{"formula": "gaseous SnMe(vinyl)", "case": "name: methyl(vinyl)tin", "xc": "binary-encounter-Bethe (BEB) theory on Hartree-Fock orbitals with an ωB97M-V threshold", "remark": "not checked against measurements", "electron-impact TICS at 10 eV [Å²]": 0.657, "electron-impact TICS at 12 eV [Å²]": 1.73, "electron-impact TICS at 15 eV [Å²]": 3.30, "electron-impact TICS at 20 eV [Å²]": 6.18, "electron-impact TICS at 30 eV [Å²]": 9.86, "electron-impact TICS at 50 eV [Å²]": 12.3}